Calculated properties

Calculations on ordered Zr5Zn0.5Cd0.5Pb3 (P-31m, No. 162) with BEEF-vdW yield an E_f of -0.23 eV per atom.
Calculations on Zn substituting for In in Ni3InN (Pm-3m) (1 in 8) with optPBE-vdW yield an electronic density of states near the Fermi level (within about 0.4 eV) of 0.547 states/eV per atom.